DFT results

When the (001) surface of CoPSe [Pbca] (16.6 Å film) is calculated with HSE06, the calculated band gap E_g is 1.15 eV.
When Mo3Nb2Ti [P4/mmm, #123] is calculated with HSE03, the calculated band gap E_g is 0.00 eV.
We ran MS0 on Ca2Cs2H2ClF3 [Fmmm, #69] and found that its calculated band gap E_g is 4.71 eV.
When SnInCu6 [P-6m2, #187] is calculated with HSE06, the calculated band gap E_g is 0.00 eV.
We ran HSE06 on Sn4Pb4Te5Se3 [Cm, #8] and found that its calculated band gap E_g is 0.81 eV.
When a sheet of In6TeS2Se3 [Cm] (2 layers) is calculated with HISS, the calculated band gap E_g is 2.19 eV.
We ran MS1 on the (100) SnCoRh2 surface [I4/mmm, #139] (film thickness 8.0 Å) and found that its calculated band gap E_g is 0.00 eV.
When Mg3ZnLa4Sn4 [C2/m] is calculated with r2SCAN, the calculated band gap E_g is 0.00 eV.
We ran HSE12 on VScB4 [P6/mmm, #191] and found that its calculated band gap E_g is 0.00 eV.
We ran HSE06+D3(BJ) on a sheet of MoWTaSe6 [Cm, #8] (2 layers thick) and found that its calculated band gap E_g is 0.00 eV.
We ran HSE06 on the (100) CoEuGe3 surface [I4mm, #107] (film thickness 4.2 Å) and found that its calculated band gap E_g is 0.00 eV.
We ran evGW0@r2SCAN on 1T-CaI2 and found that its calculated band gap E_g is 6.52 eV. In experiments on CaI2 (P-3m1), the band gap is 6.0 eV.
When HfNbCoSi2 [C2/m] is calculated with r2SCAN, the calculated band gap E_g is 0.00 eV.
We ran HSE06 on a (001) film of NbRh (about 11 Å thick) and found that its calculated band gap E_g is 0.00 eV.
When the (110) InZnScMg surface [F-43m, #216] (film thickness 21.6 Å) is calculated with HSE06, the calculated band gap E_g is 0.00 eV.
We ran HSE06+D3(BJ) on GeS2 [P2_1/c, #14] and found that its calculated band gap E_g is 3.44 eV. In the lab, GeS2 (amorphous) shows an optical gap of 3.07 eV (298 K, Tauc gap).
When Bi8PdZnRh2 [I4/mmm, #139] is calculated with HSE06, the calculated band gap E_g is 0.00 eV.
We ran HISS on InGaSSe [Pmn21] and found that its calculated band gap E_g is 2.22 eV.
We ran BLYP on the (10-10) NiAs-type BaO surface (film thickness 6.5 Å) (remark: doubtful) and found that its calculated band gap E_g is 1.94 eV. Measurements on bulk BaO (cubic, Fm-3m) find a band gap of 3.8 eV (300 K).
We ran r2SCAN+rVV10 on the (10-10) Ga3Ni4Mg surface [R-3m, #166] (film thickness 4.7 Å) and found that its calculated band gap E_g is 0.00 eV.
We ran HSE06 on the (010) YSr2SbO6 surface [P2_1/c, #14] (film thickness 11.7 Å) and found that its calculated band gap E_g is 3.90 eV.
When Zn2PdTa [P4/mmm, #123] is calculated with HSE12, the calculated band gap E_g is 0.00 eV.
We ran PBEsol on the (010) surface of scotlandite (PbSO3) (film thickness 10.6 Å) and found that its calculated band gap E_g is 3.08 eV.
When Ga2In2CdZnSe4Te4 [C2, #5] is calculated with HSE06, the calculated band gap E_g is 1.68 eV.